Calculations on Mn5Si3O12 garnet with B3LYP yield a calculated smallest direct gap of 3.03 eV.